Calculated properties

crystal & case & method & remark & result \\
\hline
hydroxylated m-HfO2(001) with 7.6 bridging OH/nm² & loss peak (mostly the O-H stretch of hydrogen-bonded OH bonded to two Hf; the highest in wavenumber of 3 such) in the infrared difference spectrum (after less before, reacting groups only, field normal to the surface, 20 cm-1 line width) of the step O-H* + (O)2HfCl2* → (O)3HfCl* + HCl (earlier: HfCl4 binds at O-H and loses Cl as HCl, then the grafted group loses Cl as HCl to another O-H; one surface proton had also moved), cell area 1.1 nm² & r²SCAN+rVV10 & such values missed their lab check in r2SCAN+rVV10; the product may have lower forms & harmonic frequency 3356 cm⁻¹ \\
monoclinic ZrO2 & N incorporated on the O sublattice paired with N incorporated on the O sublattice, charge +3, spin 1/2, on the O site with 3 Zr at a mean 2.09 Å and the O site with 3 Zr at a mean 2.09 Å, about C1 symmetry, nucleus: Zr with 5 O at 2.01 to 2.13 Å and 2 N at 2.30 to 2.36 Å, 2.3 Å from the atom with the most spin & PBEsol on HSE06 geometries & - & ⁹¹Zr quadrupole coupling constant C_Q 51.2 MHz; Voronoi spin population of the atom 0.091 electrons \\